DFT results

crystal	space group	functional	result
Sr5Si2P	I4/mcm, #140	r2SCAN meta-GGA	nearest neighbours (Si–Si) 2.49 Å; nearest neighbours (Sr–Si) 3.22 Å; nearest neighbours (Sr–P) 3.38 Å
Rb2KNp2O7	P2_1, #4	r2SCAN meta-GGA	nearest neighbours (Np–O) 1.92 Å; nearest neighbours (Rb–O) 2.87 Å; nearest neighbours (K–O) 2.98 Å
Ba8SbP4	F-43m, #216	r2SCAN+rVV10	nearest neighbours (Ba–P) 3.16 Å; nearest neighbours (Ba–Sb) 3.31 Å
FrUS2	P6_3/mmc, #194	r2SCAN+rVV10	nearest neighbours (U–S) 2.83 Å; nearest neighbours (Fr–S) 3.54 Å